{"formula": "A15 RhV3", "xc": "GGA-PBE", "remark": "doubtful", "DOS near E_F (about ±0.2 eV) [states/eV per atom]": 0.787}
{"formula": "B2 AgMg", "sg": "Pm-3m", "case": "at 4 gigapascals", "xc": "PBE+D3(BJ)", "DOS near E_F (about ±0.2 eV) [states/eV per atom]": 0.268, "Fermi-surface average of v_F [10⁵ m/s]": 12.88, "direction-averaged ω_p [eV]": 8.699, "orientationally averaged ρλ figure of merit [10⁻¹⁶ Ω m²]": 8.857}
{"formula": "WC-type NbN", "xc": "PW91", "DOS near E_F (about ±0.2 eV) [states/eV per atom]": 0.116, "ΔE relative to the B1 phase [meV per atom]": -173.7}
{"formula": "InAg", "sg": "P4/mmm", "case": "+0.5% (100) biaxial strain", "xc": "GGA-PBEsol", "DOS near E_F (about ±0.2 eV) [states/eV per atom]": 0.331, "Fermi-surface average of v_F [10⁵ m/s]": 11.84, "E(ε) − E(0) [meV per atom]": 0.269, "mean in-plane stress (negative in compression) [GPa]": 0.089}
{"formula": "Sr2ZrFeO6", "sg": "Fm-3m", "xc": "GGA-PBEsol", "DOS near E_F (about ±0.2 eV) [states/eV per atom]": 0.364, "electron spin polarization in an energy window around E_F [%]": -100, "largest local spin magnetic moment μ_spin [μB]": 1.669}
{"formula": "Ag6InSn", "sg": "P4/mmm", "case": "+1% uniaxial strain along [001]", "xc": "LDA", "DOS near E_F (about ±0.2 eV) [states/eV per atom]": 0.304}
{"formula": "NaS2", "sg": "P63/mmc", "xc": "r²SCAN+rVV10", "DOS near E_F (about ±0.2 eV) [states/eV per atom]": 0.769}
{"formula": "FeMn3Si4", "sg": "R3", "case": "strained +3% in shear between [1-100] and [11-20]", "xc": "GGA-PBEsol", "DOS near E_F (about ±0.2 eV) [states/eV per atom]": 0.768, "electron spin polarization in an energy window around E_F [%]": -38.41, "largest local spin magnetic moment μ_spin [μB]": 0.812, "E(ε) − E(0) [meV per atom]": 4.624, "σ_shear [GPa]": 4.480}
{"formula": "Ta2PbSiGe4", "sg": "P-42m", "case": "-2% biaxial strain in the (001) plane", "xc": "r²SCAN", "DOS near E_F (about ±0.2 eV) [states/eV per atom]": 0.630}
{"formula": "V2ZrN3", "sg": "I4/mmm", "xc": "LAK", "DOS near E_F (about ±0.2 eV) [states/eV per atom]": 0.610}
{"formula": "Nb2TaCN2", "sg": "Imm2", "case": "+1.5% (001) biaxial strain", "xc": "r²SCAN", "DOS near E_F (about ±0.2 eV) [states/eV per atom]": 0.287, "E(ε) − E(0) [meV per atom]": 8.142, "mean in-plane stress (negative in compression) [GPa]": 7.982}
{"formula": "CoMnB2", "sg": "Pmn21", "case": "uniaxial strain ε = -0.8% along [100]", "xc": "GGA-PBE", "DOS near E_F (about ±0.2 eV) [states/eV per atom]": 0.512, "electron spin polarization in an energy window around E_F [%]": -44.37, "largest local spin magnetic moment μ_spin [μB]": 1.776, "E(ε) − E(0) [meV per atom]": 0.588, "uniaxial tensile stress (negative in compression) [GPa]": -2.819}
{"formula": "SnAl2PbO6", "sg": "Fm-3m", "case": "in the PbV2SnO6 lattice", "xc": "LDA", "DOS near E_F (about ±0.2 eV) [states/eV per atom]": 0.680}
{"formula": "CoB", "sg": "Pnma", "case": "-1.2% uniaxial strain along [100]", "xc": "LDA", "remark": "doubtful", "DOS near E_F (about ±0.2 eV) [states/eV per atom]": 0.133}
{"formula": "PbRuPAs", "sg": "P3m1", "xc": "r²SCAN", "DOS near E_F (about ±0.2 eV) [states/eV per atom]": 0.562, "Fermi-surface average of v_F [10⁵ m/s]": 5.095}
{"formula": "Sn8CdAu", "sg": "C222", "xc": "GGA-PBE", "remark": "doubtful", "DOS near E_F (about ±0.2 eV) [states/eV per atom]": 0.349}